Computed values

a free-standing (101) film of 5 cation layers cut from tetragonal (P42/nmc) ZrO2, indexed on a 3.6 × 3.6 × 5.2 Å cell, with 6 H2O taken up on each face per 45 Å² cell / r²SCAN+rVV10 (remark: not checked against measurements) / mean cation–anion bond length in cation layer 1 (numbered from the surface, average of the two faces) 2.131 angstrom / mean cation–anion bond length in cation layer 2 (numbered from the surface, average of the two faces) 2.151 angstrom / mean cation–anion bond length in cation layer 3 (numbered from the surface, average of the two faces) 2.152 angstrom
isolated slab with 5 metal-atom layers built from bulk P42/nmc HfO2 in the (101) orientation, indexed on a 3.6 × 3.6 × 5.2 Å cell, with 1 H2O taken up on each face per 45 Å² cell / r²SCAN+rVV10 (remark: not checked against measurements) / mean cation–anion bond length in cation layer 1 (numbered from the surface, average of the two faces) 2.119 angstrom / mean cation–anion bond length in cation layer 2 (numbered from the surface, average of the two faces) 2.143 angstrom / mean cation–anion bond length in cation layer 3 (numbered from the surface, average of the two faces) 2.146 angstrom
freestanding Hf0.5Zr0.5O2 membrane with (101) faces and 7 cation layers, derived from the monoclinic P21/c polymorph, Hf and Zr in alternate planes, bare / r²SCAN+rVV10 (remark: not checked against measurements) / mean cation–anion bond length in cation layer 1 (numbered from the surface, average of the two faces) 2.029 angstrom / mean cation–anion bond length in cation layer 2 (numbered from the surface, average of the two faces) 2.114 angstrom / mean cation–anion bond length in cation layer 3 (numbered from the surface, average of the two faces) 2.131 angstrom / mean cation–anion bond length in cation layer 4 (numbered from the surface, average of the two faces) 2.132 angstrom